Simulation summary

Calculations on the V<sub>5</sub>GaAl<sub>2</sub>(100) surface in I4/mmm (7.3 Å thick) with r2SCAN+SOC (remark: doubtful: it includes the strain energy of another functional's geometry) yield an E<sub>surf</sub> of 2.13 J m⁻².